formula & method & remark & ΔE$_{r}$ (each adsorbed species calculated separately) [eV] \\
\hline
reaction RuCp(CO)* → Ru(Cp)* + CO* on Ru(0001) & optB88-vdW//rev-vdW-DF2 & this method puts whole depositions too far uphill & -0.11 \\